{"formula": "In2HfCl2Br4(001) slab", "sg": "C2/m", "case": "6.0 Å film", "xc": "DFT-r2SCAN", "VBM depth below vacuum [eV]": 6.68}
{"formula": "AlB2-type niobium diboride", "case": "point defect Al_B, 6.25% Al", "xc": "DFT-PBEsol", "DOS near EF (about ±0.4 eV) [states/eV per atom]": 0.321}
{"formula": "Ta3AlC2 MAX phase", "case": "point defect Sc_Ta (3-fold site), 1 in 24", "xc": "r²SCAN+SOC", "remark": "doubtful: it includes the strain energy of another functional's geometry", "substitution energy E_sub [eV]": -0.22}
{"formula": "AgZn2Ga(110) slab", "sg": "P4/mmm", "case": "7.2 Å film", "xc": "r²SCAN+D4+SOC", "surface energy σ [J/m²]": 0.65}
{"formula": "Zr6GaBi2", "sg": "P-62m", "case": "point defect V_Zr[0] (12-fold site), 27-atom cell, from the pure elements", "xc": "r²SCAN+SOC", "remark": "doubtful: it includes the strain energy of another functional's geometry", "defect formation energy [eV]": 2.59}
{"formula": "FeCuAl(100) slab", "sg": "P4/nmm", "case": "7.3 Å film", "xc": "rVV10", "work function [eV]": 4.22}
{"formula": "Sc14Hf14Ir19Pd2", "sg": "P-1", "case": "middle pair", "xc": "DFT-PBEsol", "DOS near EF (about ±0.4 eV) [states/eV per atom]": 0.434}
{"formula": "Ru2Co3Ni5", "sg": "P3m1", "xc": "DFT-PBEsol", "DOS near EF (about ±0.4 eV) [states/eV per atom]": 1.270, "spin polarization near EF [%]": -37.87, "maximum spin magnetic moment on a single atom [Bohr magnetons]": 1.774}
{"formula": "V2TaNbO8(010) slab", "sg": "Immm", "case": "9.8 Å film", "xc": "DFT-r2SCAN", "theoretical band gap [eV]": 0.00}
{"formula": "LaYRhCu(110) slab", "sg": "F-43m", "case": "9.9 Å film", "xc": "r²SCAN+SOC", "work function [eV]": 2.75}
{"formula": "La3RhNi2Sn3", "case": "thin film exposing the (10-10) face, about 13 Å thick (on the ordered crystal's own axes), with Y for the outermost La", "xc": "SG4", "DOS near EF (about ±0.2 eV) [states/eV per atom]": 0.596}
{"formula": "IrRh5Al6", "sg": "C2/m", "case": "Zn substituting for Al (next to 2 Ir and 6 Rh), 1 in 18", "xc": "DFT-r2SCAN", "substitution energy E_sub [eV]": 0.92}
{"formula": "CoNiSi4", "sg": "Pmmn", "case": "point defect C_i[0], 24-atom cell, from the pure elements", "xc": "DFT-PBEsol", "defect formation energy [eV]": 4.01}
{"formula": "yttrium sulfide(010) slab", "sg": "Pnma", "case": "3.8 Å film", "xc": "DFT (LDA)", "remark": "doubtful: it includes the strain energy of another functional's geometry", "surface energy σ [J/m²]": 0.73}
{"formula": "trigonal lithium niobate", "case": "point defect Rh_Nb, 1 in 8", "xc": "DFT-r2SCAN", "substitution energy E_sub [eV]": 8.98}
{"formula": "Tl2ReCl6", "sg": "Fm-3m", "case": "point defect Cd_Tl, 1 in 8", "xc": "DFT-r2SCAN", "remark": "not the ground state; doubtful: the cell's symmetry or starting geometry may have kept it from a lower structure", "mean dopant–neighbour distance over the 12 closest atoms [Å]": 3.436, "relative change in mean atomic volume [%]": -1.034}
{"formula": "Mg2CdZn2Te5", "sg": "P1", "case": "point defect In_Zn (site 1 of 2), 1 in 6", "xc": "DFT-HSE06", "remark": "doubtful", "total magnetization of the cell [Bohr magnetons]": 0.500, "maximum spin magnetic moment on a single atom [Bohr magnetons]": 0.131}
{"formula": "Cu3SbS4", "sg": "Pmn21", "case": "Mg substituting for Cu (site 1 of 2), 1 in 12", "xc": "DFT-r2SCAN", "substitution energy E_sub [eV]": -1.79}
{"formula": "Cs2BaI4(010) slab", "sg": "C2/m", "case": "5.1 Å film", "xc": "DFT-r2SCAN", "surface energy σ [J/m²]": 0.14}
{"formula": "MnRu4Ir", "sg": "Pm", "xc": "DFT-PBEsol", "volume per atom [Å³/atom]": 13.1}
{"formula": "ScZrPSe(11-20) slab", "sg": "R3m", "case": "7.3 Å film", "xc": "HISS", "DOS near EF (about ±0.2 eV) [states/eV per atom]": 0.381}
{"formula": "Co4InSe8", "sg": "F-43m", "xc": "rMS-RPBEl", "DOS near EF (about ±0.4 eV) [states/eV per atom]": 0.473}
{"formula": "GeSb4S7", "sg": "P-3m1", "case": "Al substituting for Ge, 1 in 4", "xc": "r²SCAN+rVV10", "cell parameter a [Å]": 3.900, "length of lattice vector c [Å]": 21.41, "mean dopant–neighbour distance over the 6 closest atoms [Å]": 2.476, "relative change in mean atomic volume [%]": 0.097}
{"formula": "Zr8In2C3N3", "sg": "P-3m1", "xc": "DFT-HSE06", "DOS near EF (about ±0.4 eV) [states/eV per atom]": 0.211}
{"formula": "Pb5SnS5Se", "sg": "P3m1", "case": "point defect Ge_Sn, 1 in 4", "xc": "r²SCAN+rVV10", "remark": "doubtful: it includes the strain energy of another functional's geometry", "substitution energy E_sub [eV]": 0.61}
{"formula": "PtPd2Te6", "sg": "P-3m1", "case": "point defect S_Te (site 2 of 3), 1 in 24", "xc": "r²SCAN+SOC", "DOS near EF (about ±0.4 eV) [states/eV per atom]": 0.446}
{"formula": "Pt2FeNi2Si2", "sg": "C2/m", "xc": "DFT-HSE06", "DOS near EF (about ±0.4 eV) [states/eV per atom]": 0.319, "spin polarization near EF [%]": -12.70, "maximum spin magnetic moment on a single atom [Bohr magnetons]": 3.206, "energy relative to the composition-weighted average of Pt2Ni3Si2 and Pt2Fe3Si2 in their C2/m forms [meV/atom]": 13.06}
{"formula": "SrMgPdSi2", "sg": "I-4m2", "case": "(100) surface, 4.2 Å film", "xc": "DFT-PBEsol", "theoretical band gap [eV]": 0.00}
{"formula": "W6Nb5MoPt4", "sg": "I-42m", "xc": "DFT-r2SCAN", "remark": "doubtful: it includes the strain energy of another functional's geometry", "E_f [eV per atom]": -0.08}
{"formula": "Ga8Ge", "sg": "C2", "xc": "DFT-PBEsol", "cell parameter a [Å]": 8.413, "b-axis length [Å]": 15.69, "length of lattice vector c [Å]": 8.474}
{"formula": "Sc3Cu4Sn2", "sg": "P31m", "case": "point defect V_Cu[0] (6-fold site), 27-atom cell", "xc": "r²SCAN+SOC", "DOS near EF (about ±0.4 eV) [states/eV per atom]": 0.581}
{"formula": "MnFeNi6", "sg": "P4/mmm", "xc": "DFT-PBEsol", "DOS near EF (about ±0.4 eV) [states/eV per atom]": 0.862, "spin polarization near EF [%]": -15.66, "maximum spin magnetic moment on a single atom [Bohr magnetons]": 3.207}